crystal & space group & case & measured & theory & remark & E$_{surf}$ [J m⁻²] \\
\hline
ZnSiN$_{2}$ (zinc silicon nitride) & P3m1 & (11$\bar{2}$0)-oriented surface, 9.1 Å thick film & - & PET-OMat-S (machine-learned potential) & - & 0.95 \\
ilmenite-type LiAsO3 & R-3 & (11-20) surface, 4.8 Å film & - & LDA & - & 1.02 \\
Sn$_{2}$Ag$_{2}$Sr(100) surface & I4/mmm & 9.2 Å thick film & - & SevenNet-0 (machine-learned potential) & - & 0.50 \\
CoRuGeSi(100) surface & P2$_{1}$ & 9.3 Å thick film & - & SevenNet-l3i5 (machine-learned potential) & - & 1.37 \\
Ni$_{2}$Pd(100) surface & Immm & 6.6 Å thick film & - & BLYP & doubtful: it includes the strain energy of another functional's geometry & 1.60 \\
WMo & Cmmm & (010) surface, 8.9 Å film & - & CHGNet 0.3.0 (machine-learned potential) & - & 2.08 \\
rock-salt scandium monosulfide(001) surface & - & 10.3 Å thick film & - & GGA-PBE & doubtful: it includes the strain energy of another functional's geometry & 0.45 \\
LaAlO$_{3}$ (lanthanum aluminate) & I4/mcm & (100)-oriented surface, 8.1 Å thick film & - & GGA-PBE & - & 1.16 \\
CoLiAs(001) surface & P4/nmm & 6.1 Å thick film & - & LDA & doubtful: it includes the strain energy of another functional's geometry & 0.64 \\
2H-silver(0001) surface & - & 12.0 Å thick film & Ag (Fm-3m): mean surface energy 1.14 J/m² (crystal-vapour) & GGA-PBEsol & doubtful: it includes the strain energy of another functional's geometry & 1.00 \\
GaAlN2 & R-3m & (11-20) surface, 4.4 Å film & - & PET-OMat-S (machine-learned potential) & - & 2.48 \\
NiAs-type CuSn(10$\bar{1}$0) surface & P6$_{3}$/mmc & 10.9 Å thick film & - & GGA-PBE & - & 0.74 \\